Computed values

formula, case, method, remark, result
the reaction CH2CHCHCH2O* → CH2CHCHCH2* + O* on Ru(10-15), -, harmonic transition-state theory on RPBE//rev-vdW-DF2, -, "log10(k_1/s⁻¹), forward step, T = 200 °C 5.5; log10(k_1/s⁻¹), forward step, T = 300 °C 6.9; log10(k_1/s⁻¹), forward step, T = 400 °C 7.9; base-10 logarithm of the per-site reverse rate constant in s⁻¹ at 300 °C and unit coverages -3.6"
the reaction CH3C(CH2)CH2* → tmm* + H* on Al-terminated θ-CuAl2(001), tmm: trimethylenemethane, harmonic transition-state theory on r2SCAN+rVV10//rev-vdW-DF2, the same calculation in rev-vdW-DF2 missed its lab check on barriers, "log10(k_1/s⁻¹), forward step, T = 200 °C 2.4; log10(k_1/s⁻¹), forward step, T = 300 °C 4.4; log10(k_1/s⁻¹), forward step, T = 400 °C 5.7; base-10 logarithm of the per-site reverse rate constant in s⁻¹ at 300 °C and unit coverages 1.0"
surface reaction SiF2CH3_ads → CH3_ads + SiF2_ads at the Ni/Si-terminated (111) surface of NiSi, -, harmonic transition-state theory on r2SCAN+rVV10//rev-vdW-DF2, "the same calculation in rev-vdW-DF2 missed its lab check on barriers; a stray imaginary mode, so a lower structure may lie near", "log10(k_1/s⁻¹), forward step, T = 200 °C 4.2; log10(k_1/s⁻¹), forward step, T = 300 °C 5.7; log10(k_1/s⁻¹), forward step, T = 400 °C 6.7; base-10 logarithm of the per-site reverse rate constant in s⁻¹ at 300 °C and unit coverages 1.5"
the reaction CH2CC* + O* → CHCC* + OH* on Mo(110), -, harmonic transition-state theory on RPBE//rev-vdW-DF2, -, "log10 of the site-normalized forward rate constant in s⁻¹ at unit coverages, 200 °C -2.8; log10 of the site-normalized forward rate constant in s⁻¹ at unit coverages, 300 °C -0.1; log10 of the site-normalized forward rate constant in s⁻¹ at unit coverages, 400 °C 1.8; base-10 logarithm of the per-site reverse rate constant in s⁻¹ at 300 °C and unit coverages 7.6"
the reaction Al(CH3)2(Cp)* → Al(CH3)(Cp)* + CH3* on Al-terminated Al3Ta(110), -, harmonic transition-state theory on optB88-vdW//rev-vdW-DF2, "the same calculation in rev-vdW-DF2 missed its lab check on barriers; only an estimate, as no saddle converged", "log10(k_1/s⁻¹), forward step, T = 200 °C 6.1; log10(k_1/s⁻¹), forward step, T = 300 °C 7.3; log10(k_1/s⁻¹), forward step, T = 400 °C 8.2; base-10 logarithm of the per-site reverse rate constant in s⁻¹ at 300 °C and unit coverages 7.6; common logarithm of the reaction probability per molecule striking the surface from the gas at 300 °C -0.1"
Cl loss from SiCl3I* to give SiCl2I* and Cl* on the Si-terminated (210) facet of TiSi (axis convention b < c < a), -, harmonic transition-state theory on RPBE//rev-vdW-DF2, DFT didn't follow the whole path, "log10(k_1/s⁻¹), forward step, T = 200 °C 6.9; log10(k_1/s⁻¹), forward step, T = 300 °C 7.9; log10(k_1/s⁻¹), forward step, T = 400 °C 8.6; base-10 logarithm of the per-site reverse rate constant in s⁻¹ at 300 °C and unit coverages -3.5; common logarithm of the reaction probability per molecule striking the surface from the gas at 300 °C -9.3"
scission of chemisorbed SiF4 into adsorbed SiF3 and adsorbed F on CsCl-type RuSi(110) with Ru/Si termination, -, harmonic transition-state theory on RPBE//rev-vdW-DF2, DFT didn't follow the whole path, "log10(k_1/s⁻¹), forward step, T = 200 °C -1.8; log10(k_1/s⁻¹), forward step, T = 300 °C 0.5; log10(k_1/s⁻¹), forward step, T = 400 °C 2.2; base-10 logarithm of the per-site reverse rate constant in s⁻¹ at 300 °C and unit coverages 0.3; common logarithm of the reaction probability per molecule striking the surface from the gas at 300 °C -15.4"
decomposition of adsorbed CH3C(C)(CH3)NH2 to adsorbed CH3C(C)CH3 and adsorbed NH2 on the Rh(111) surface, -, harmonic transition-state theory on RPBE//rev-vdW-DF2, -, "log10(k_1/s⁻¹), forward step, T = 200 °C 5.6; log10(k_1/s⁻¹), forward step, T = 300 °C 7.2; log10(k_1/s⁻¹), forward step, T = 400 °C 8.4; base-10 logarithm of the per-site reverse rate constant in s⁻¹ at 300 °C and unit coverages 4.5"
the reaction CH2CCHC* → CHCCHC* + H* on Ir(111), -, harmonic transition-state theory on RPBE//rev-vdW-DF2, -, "log10(k_1/s⁻¹), forward step, T = 200 °C 3.3; log10(k_1/s⁻¹), forward step, T = 300 °C 5.1; log10(k_1/s⁻¹), forward step, T = 400 °C 6.3; base-10 logarithm of the per-site reverse rate constant in s⁻¹ at 300 °C and unit coverages 5.9"
HCl(ads) + O(ads) → OH(ads) + Cl(ads) on Si-terminated NiSi2(111), -, harmonic transition-state theory on r2SCAN+rVV10//rev-vdW-DF2, "the same calculation in rev-vdW-DF2 missed its lab check on barriers; the path may rise further; only an estimate, as no saddle converged", "log10 of the site-normalized forward rate constant in s⁻¹ at unit coverages, 200 °C 11.4; log10 of the site-normalized forward rate constant in s⁻¹ at unit coverages, 300 °C 11.5; log10 of the site-normalized forward rate constant in s⁻¹ at unit coverages, 400 °C 11.7; base-10 logarithm of the per-site reverse rate constant in s⁻¹ at 300 °C and unit coverages -8.2"
"surface reaction W(CH3)6_ads → W(CH3)5_ads + CH3_ads on tetragonal WSi2(112), Si termination", -, harmonic transition-state theory on RPBE//rev-vdW-DF2, "the reactant is unbound in this method, so this means little", "log10(k_1/s⁻¹), forward step, T = 200 °C 12.5; log10(k_1/s⁻¹), forward step, T = 300 °C 12.5; log10(k_1/s⁻¹), forward step, T = 400 °C 12.6"
dissociation of adsorbed SiBr2I2 into SiBr2I* and I* on Si-terminated Mo3Si(110), -, harmonic transition-state theory on optB88-vdW//rev-vdW-DF2, "the same calculation in rev-vdW-DF2 missed its lab check on barriers; the barrier may be too low, as DFT didn't follow the whole path; the saddle is mainly another motion than the bond's breaking", "log10(k_1/s⁻¹), forward step, T = 200 °C 9.2; log10(k_1/s⁻¹), forward step, T = 300 °C 9.8; log10(k_1/s⁻¹), forward step, T = 400 °C 10.2; base-10 logarithm of the per-site reverse rate constant in s⁻¹ at 300 °C and unit coverages 5.2; common logarithm of the reaction probability per molecule striking the surface from the gas at 300 °C 0.0"
the reaction cyclo[CH(SiI2)CHCHCHCH]* → cyclo[CH(SiI)CHCHCHCH]* + I* on Si-terminated NbSi2(10-12), -, harmonic transition-state theory on rev-vdW-DF2, this method missed its lab check on barriers; a bond is so stretched that an adsorbate may be little more than its pieces, "log10(k_1/s⁻¹), forward step, T = 200 °C 10.1; log10(k_1/s⁻¹), forward step, T = 300 °C 10.4; log10(k_1/s⁻¹), forward step, T = 400 °C 10.7"
conversion of adsorbed RhCl(PF3)2 and adsorbed AlI3 into adsorbed Rh(PF3)2 and adsorbed AlClI3 on Al/Rh-terminated RhAl(110), -, harmonic transition-state theory on optB88-vdW//rev-vdW-DF2, "the same calculation in rev-vdW-DF2 missed its lab check on barriers; only an estimate, as no saddle converged; further bonds break past the saddle", "log10 of the site-normalized forward rate constant in s⁻¹ at unit coverages, 200 °C 9.2; log10 of the site-normalized forward rate constant in s⁻¹ at unit coverages, 300 °C 9.8; log10 of the site-normalized forward rate constant in s⁻¹ at unit coverages, 400 °C 10.2; base-10 logarithm of the per-site reverse rate constant in s⁻¹ at 300 °C and unit coverages 5.7"
the reaction CH3CCH3* → CH3CCH2* + H* on Co/Si-terminated CoSi(100), -, harmonic transition-state theory on r2SCAN+rVV10//rev-vdW-DF2, the same calculation in rev-vdW-DF2 missed its lab check on barriers; the slab's lower magnetic state isn't used, "log10(k_1/s⁻¹), forward step, T = 200 °C 11.1; log10(k_1/s⁻¹), forward step, T = 300 °C 11.5; log10(k_1/s⁻¹), forward step, T = 400 °C 11.8; base-10 logarithm of the per-site reverse rate constant in s⁻¹ at 300 °C and unit coverages 10.1"
the reaction C2H6* → C2H5* + H* on Si-terminated hexagonal MoSi2(10-11), -, harmonic transition-state theory on optB88-vdW//rev-vdW-DF2, the same calculation in rev-vdW-DF2 missed its lab check on barriers, "log10(k_1/s⁻¹), forward step, T = 200 °C -3.6; log10(k_1/s⁻¹), forward step, T = 300 °C -1.1; log10(k_1/s⁻¹), forward step, T = 400 °C 0.6; base-10 logarithm of the per-site reverse rate constant in s⁻¹ at 300 °C and unit coverages -2.2; common logarithm of the reaction probability per molecule striking the surface from the gas at 300 °C -12.5"
I transfer from adsorbed TiI2 to the Si/Ti-terminated C54-TiSi2(131) surface (unit cell with a < b < c) to give TiI* and I*, -, harmonic transition-state theory on optB88-vdW//rev-vdW-DF2, the same calculation in rev-vdW-DF2 missed its lab check on barriers, "log10(k_1/s⁻¹), forward step, T = 200 °C 4.3; log10(k_1/s⁻¹), forward step, T = 300 °C 5.8; log10(k_1/s⁻¹), forward step, T = 400 °C 6.8; base-10 logarithm of the per-site reverse rate constant in s⁻¹ at 300 °C and unit coverages 11.2"
"CH3NCH(ads) → CH3N(ads) + CH(ads) on HfSi(210) (Si termination, cell axes b < c < a)", -, harmonic transition-state theory on rev-vdW-DF2, this method missed its lab check on barriers, "log10(k_1/s⁻¹), forward step, T = 200 °C 3.5; log10(k_1/s⁻¹), forward step, T = 300 °C 5.2; log10(k_1/s⁻¹), forward step, T = 400 °C 6.5; base-10 logarithm of the per-site reverse rate constant in s⁻¹ at 300 °C and unit coverages -3.9"
Al(CH3)* + H* -> Al* + CH4* on CoAl(110) (Al/Co termination), -, harmonic transition-state theory on optB88-vdW//rev-vdW-DF2, "the same calculation in rev-vdW-DF2 missed its lab check on barriers; a lower path, on which other bonds change too, may exist", "log10 of the site-normalized forward rate constant in s⁻¹ at unit coverages, 200 °C -9.8; log10 of the site-normalized forward rate constant in s⁻¹ at unit coverages, 300 °C -6.0; log10 of the site-normalized forward rate constant in s⁻¹ at unit coverages, 400 °C -3.2; base-10 logarithm of the per-site reverse rate constant in s⁻¹ at 300 °C and unit coverages 1.6"
"CCCC(a) → CCC(a) + C(a), RuAl(100), Al termination", -, harmonic transition-state theory on optB88-vdW//rev-vdW-DF2, the same calculation in rev-vdW-DF2 missed its lab check on barriers, "log10(k_1/s⁻¹), forward step, T = 200 °C -7.0; log10(k_1/s⁻¹), forward step, T = 300 °C -3.5; log10(k_1/s⁻¹), forward step, T = 400 °C -1.0; base-10 logarithm of the per-site reverse rate constant in s⁻¹ at 300 °C and unit coverages 5.1"
surface reaction Ta(NH2)F3(ads) + H(ads) → Ta(NH2)F2(ads) + HF(ads) on N-terminated ε-TaN(10-11), -, harmonic transition-state theory on optB88-vdW//rev-vdW-DF2, the same calculation in rev-vdW-DF2 missed its lab check on barriers; freeing the products takes more than this barrier; a reactant or product has no intact minimum, "log10 of the site-normalized forward rate constant in s⁻¹ at unit coverages, 200 °C -16.4; log10 of the site-normalized forward rate constant in s⁻¹ at unit coverages, 300 °C -11.2; log10 of the site-normalized forward rate constant in s⁻¹ at unit coverages, 400 °C -7.5"
elementary step Ti(C2H5)Cl3* → Ti(C2H4)Cl3* + H* on the Al-terminated (110) surface of γ-TiAl, -, harmonic transition-state theory on RPBE//rev-vdW-DF2, further bonds break past the saddle, "log10(k_1/s⁻¹), forward step, T = 200 °C 5.0; log10(k_1/s⁻¹), forward step, T = 300 °C 6.4; log10(k_1/s⁻¹), forward step, T = 400 °C 7.4; base-10 logarithm of the per-site reverse rate constant in s⁻¹ at 300 °C and unit coverages 8.2"
*CF3C(O)CC(O)O → *CF3C(O)CCO + *O over Cu(111), -, harmonic transition-state theory on RPBE//rev-vdW-DF2, -, "log10(k_1/s⁻¹), forward step, T = 200 °C 9.0; log10(k_1/s⁻¹), forward step, T = 300 °C 9.7; log10(k_1/s⁻¹), forward step, T = 400 °C 10.3; base-10 logarithm of the per-site reverse rate constant in s⁻¹ at 300 °C and unit coverages 8.3"
*WOF3 → *WOF2 + *F over W(110), -, harmonic transition-state theory on r2SCAN+rVV10//rev-vdW-DF2, the same calculation in rev-vdW-DF2 missed its lab check on barriers, "log10(k_1/s⁻¹), forward step, T = 200 °C 4.3; log10(k_1/s⁻¹), forward step, T = 300 °C 5.8; log10(k_1/s⁻¹), forward step, T = 400 °C 6.9; base-10 logarithm of the per-site reverse rate constant in s⁻¹ at 300 °C and unit coverages 6.7"
HI* dissociation to H* and I* on the Co(0001) surface, -, harmonic transition-state theory on optB88-vdW//rev-vdW-DF2, the same calculation in rev-vdW-DF2 missed its lab check on barriers; no saddle was found on the path, "log10(k_1/s⁻¹), forward step, T = 200 °C 13.0; log10(k_1/s⁻¹), forward step, T = 300 °C 13.1; log10(k_1/s⁻¹), forward step, T = 400 °C 13.1; base-10 logarithm of the per-site reverse rate constant in s⁻¹ at 300 °C and unit coverages -4.0; common logarithm of the reaction probability per molecule striking the surface from the gas at 300 °C 0.0"
reaction Ti(C2H5)CpCl2* → TiCpCl2* + C2H5* on Al-terminated Al3Ti(110), -, harmonic transition-state theory on rev-vdW-DF2, "this method missed its lab check on barriers; a bond is so stretched that an adsorbate may be little more than its pieces; the barrier may be far too high, as the path may not begin at the reactant's lowest pose", "log10(k_1/s⁻¹), forward step, T = 200 °C 2.2; log10(k_1/s⁻¹), forward step, T = 300 °C 4.1; log10(k_1/s⁻¹), forward step, T = 400 °C 5.4"
decomposition of chemisorbed or physisorbed AlCl2 to surface-bound AlCl and Cl on Al/Sc-terminated Al3Sc(111), -, harmonic transition-state theory on r2SCAN+rVV10//rev-vdW-DF2, the same calculation in rev-vdW-DF2 missed its lab check on barriers, "log10(k_1/s⁻¹), forward step, T = 200 °C 10.5; log10(k_1/s⁻¹), forward step, T = 300 °C 10.9; log10(k_1/s⁻¹), forward step, T = 400 °C 11.2; base-10 logarithm of the per-site reverse rate constant in s⁻¹ at 300 °C and unit coverages 9.6"
the reaction CCHCHCHCHO* → CCHCHCHCO* + H* on Ni(111), -, harmonic transition-state theory on r2SCAN+rVV10//rev-vdW-DF2, the same calculation in rev-vdW-DF2 missed its lab check on barriers, "log10(k_1/s⁻¹), forward step, T = 200 °C 7.6; log10(k_1/s⁻¹), forward step, T = 300 °C 8.7; log10(k_1/s⁻¹), forward step, T = 400 °C 9.4; base-10 logarithm of the per-site reverse rate constant in s⁻¹ at 300 °C and unit coverages 5.8"
the reaction Ir(C2H4)2(Cp)* → Ir(C2H4)2* + (Cp)* on Al/Ir-terminated IrAl(110), -, harmonic transition-state theory on RPBE//rev-vdW-DF2, "the path may rise further; a lower path, on which other bonds change too, may exist; only an estimate, as no saddle converged; the reactant is unbound in this method, so this means little", "log10(k_1/s⁻¹), forward step, T = 200 °C -11.3; log10(k_1/s⁻¹), forward step, T = 300 °C -7.3; log10(k_1/s⁻¹), forward step, T = 400 °C -4.4"